| Crystal | Space group | System | Theory | Remark | Result |
|---|---|---|---|---|---|
| 4H-SiC | #186 | chlorine substituting for carbon next to vanadium substituting for silicon | r²SCAN | Cl_C–V_Si(+4) may not be converged; at or just beyond a band edge in HSE06 | (4+/3+) CTL above the VBM -0.11 eV |
| cubic antiperovskite Sr₃BiN | - | lanthanum substituting for strontium (La_Sr) | r2SCAN+rVV10 with HSE06 band edges | - | (+/0) CTL above the VBM 0.92 eV; (+/0) CTL below the CBM 0.01 eV |
| Zn₃P₂S₈ | #118 | indium substituting for zinc (In_Zn), site 4h at 0 0.5 0.02 | HSE06 | - | (+/-) CTL above the VBM 2.52 eV; (+/-) CTL below the CBM 0.94 eV |
| La₃BO₃N₂ | #62 | missing oxygen atom (v_O), site 4c at 0.4 0.25 0.42 | HSE06 | further charges may be stable | (2+/+) CTL above the VBM 2.09 eV; (2+/+) CTL below the CBM 0.06 eV; (+/0) CTL above the VBM 2.13 eV; (+/0) CTL below the CBM 0.01 eV |
| Cd₈Te₇Se | #216 | missing selenium atom (v_Se) | DD-RSH-CAM | further charges may be stable | (2+/0) CTL above the VBM 1.16 eV; (2+/0) CTL below the CBM 0.62 eV |
| Bi2Mg4O9 | P-3c1 | interstitial Bi | HSE06 | further charges may be stable | (+/0) CTL above the VBM 2.81 eV; (+/0) CTL below the CBM 0.04 eV |
| Ag₂HgGeS₄ | #121 | erbium substituting for mercury (Er_Hg) | HSE06 | 4f levels left out | (+/0) CTL above the VBM 1.22 eV; (+/0) CTL below the CBM 0.01 eV |
| Ca3SiO | Pnma | N on Si's site | HSE06 | - | (+/0) CTL above the VBM 0.46 eV; (+/0) CTL below the CBM 0.15 eV |
| monoclinic ZrO₂ | #14 | aluminum substituting for zirconium next to nitrogen substituting for oxygen (Al_Zr–N_O) | r²SCAN | the host may rearrange around Al_Zr–N_O(0) | (2+/0) CTL above the VBM 1.62 eV; (0/2-) CTL above the VBM 1.72 eV |
| ZnGa₃ON₃ | #1 | missing gallium atom (v_Ga), site 1a at 0.5 0.0 0.51 | HSE06 | further charges may be stable | (2-/3-) CTL above the VBM 2.51 eV; (2-/3-) CTL below the CBM 0.10 eV |
| Ca₃Ge₄ | #176 | missing calcium atom (v_Ca), site 2a at 0 0 0.25 | r2SCAN with HSE06 band edges | - | (0/-) CTL above the VBM 0.02 eV; (0/-) CTL below the CBM 0.68 eV; (-/2-) CTL above the VBM 0.06 eV; (-/2-) CTL below the CBM 0.64 eV |
| zinc-blende SiGe | F-43m | P on Si's site next to interstitial H, an ordered alloy | HSE06 | P_Si–H_i(+2) can rearrange into a lower defect | (2+/0) CTL above the VBM 0.11 eV; (2+/0) CTL below the CBM 0.99 eV |
| Y₂Mo₃O₁₂ | #113 | magnesium substituting for yttrium (Mg_Y) | r2SCAN with HSE06 band edges | - | (0/-) CTL above the VBM 1.39 eV; (0/-) CTL below the CBM 3.63 eV |
| K₂Zr(BO₃)₂ | #166 | aluminum substituting for zirconium (Al_Zr) | HSE06 | further charges may be stable | (0/-) CTL above the VBM 0.72 eV; (0/-) CTL below the CBM 4.58 eV |
| C₂₈H₁₆Cu₂FeN₁₂ | #2 | missing hydrogen atom (v_H), site 2i at 0.17 0.49 0.91 | r2SCAN+rVV10 with HSE06 band edges | - | (+/0) CTL above the VBM 0.02 eV; (+/0) CTL below the CBM 2.70 eV; (0/-) CTL above the VBM 1.67 eV; (0/-) CTL below the CBM 1.05 eV |
| ScSb₃Te₆ | #166 | hydrogen interstitial (Hᵢ) | r2SCAN+rVV10 with HSE06 band edges | - | (+/-) CTL above the VBM 0.65 eV; (+/-) CTL below the CBM 0.33 eV |
| K3Na2SnP3 | Cmce | P vacancy, site 16g at 0.16 0.22 0.6 | r2SCAN+rVV10 with HSE06 band edges | further charges may be stable | (2+/+) CTL above the VBM 0.02 eV; (2+/+) CTL below the CBM 1.81 eV; (+/0) CTL above the VBM 1.44 eV; (+/0) CTL below the CBM 0.38 eV |
| Sr2ZnMoO6 | I4/m | Mn on Zn's site | HSE06 | - | (+/0) CTL above the VBM 2.72 eV; (+/0) CTL below the CBM 0.92 eV |
| MgZn₂O₃ | #44 | fluorine substituting for oxygen (F_O), site 2b at 0 0.5 0.74 | r2SCAN with HSE06 band edges | - | (+/0) CTL above the VBM 3.14 eV; (+/0) CTL below the CBM 0.06 eV |
| stibioclaudetite (SbAsO₃) | - | nitrogen substituting for oxygen (N_O), site 4e at 0.35 0.64 0.45 | HSE06 | - | (3+/2+) CTL above the VBM 0.52 eV; (3+/2+) CTL below the CBM 3.98 eV; (2+/+) CTL above the VBM 0.61 eV; (2+/+) CTL below the CBM 3.89 eV; (+/0) CTL above the VBM 0.67 eV; (+/0) CTL below the CBM 3.83 eV |
| Ga₃AlN₄ | #8 | hydrogen interstitial (Hᵢ) | DD-RSH-CAM | - | (+/-) CTL above the VBM 3.33 eV; (+/-) CTL below the CBM 0.93 eV |
| SrHg₂O₂Cl₂ | #14 | antisite mercury on the strontium sublattice (Hg_Sr) | r2SCAN with HSE06 band edges | - | (+/0) CTL above the VBM 0.56 eV; (+/0) CTL below the CBM 2.52 eV |
| 3R-LaCuO₂ | - | zirconium substituting for lanthanum (Zr_La) | r2SCAN with HSE06 band edges | - | (+/-) CTL above the VBM 3.17 eV; (+/-) CTL below the CBM 0.70 eV |
| YSc₂N₃ | #164 | magnesium substituting for yttrium (Mg_Y) | HSE06 | - | (0/-) CTL above the VBM 0.00 eV; (0/-) CTL below the CBM 0.91 eV |